DFT results

Task: estimate the HISS result for MnPd2Pt [P4/mmm, No. 123].
Answer: frequency of the lowest Γ-point optical mode (negative values denote imaginary frequencies) 133.0 cm-1